* intermediate (INT) along the aqueous-phase pathway for In–P bond breaking by the OH⁻ anion in the In(OH)₂(H₂O)-PH₂ cluster model of InP, no further explicit waters, etchant at 1 mol/L, hydrolysis; at this point: with the bond broken and no new group other than water on the metal: ωB97M-V/SMD//B3LYP-D4 Wiberg bond index of the In–P bond to the leaving group 0.07, IAO partial charge of the central In 1.61 e, IAO atomic charge on the departing P atom -0.63 e
* fifth transition state in the aqueous oxidation of the In-P bond of In(OH)2(H2O)-PH2 (a cluster model of InP) by H2O2, 3 further explicit waters, etchant at 1 mol/L, multistep oxidation; at this point: In-P breaks: ωB97M-V/SMD//B3LYP-D4 Wiberg bond index of the In–P bond to the leaving group 0.18, IAO partial charge of the central In 1.53 e, IAO atomic charge on the departing P atom 0.59 e